Simulation summary

DFT (r2SCAN) run on MgNi₆Sn in P6̄m2 finished: avg. Bader vol. (Mg) = 5.0 Å^3, avg. Bader vol. (Ni) = 13.0 Å^3, avg. Bader vol. (Sn) = 15.2 Å^3
r2SCAN+rVV10 run on Ba2AuSnSe5 in Cmc21 finished: avg. Bader vol. (Ba) = 26.4 Å^3, avg. Bader vol. (Au) = 27.3 Å^3, avg. Bader vol. (Sn) = 17.7 Å^3, avg. Bader vol. (Se) = 31.6 Å^3